[r2SCAN] monoclinic ordered CsAcSe0.5S1.5 (space group No. 6), [100] axis strained by +1.6%, remaining dimensions unchanged: computed energy band gap = 2.9 eV